DFT results

With HSE06 ΔSCF on r2SCAN geometries, we obtain for an O atom (neighbours Ga at 1.81 Å (which has 4 O), In at 2.09 Å (5 O), Zn at 2.18 Å (5 O), In at 2.41 Å (5 O)) in amorphous InGaZnO4 of low density (4.75 g/cm³) (defect-free, quenched sample 8) (remark: not checked against measurements; a learned potential made the glass) an O 1s core-level binding energy shift relative to the O average in the defect-free film of -0.07 eV.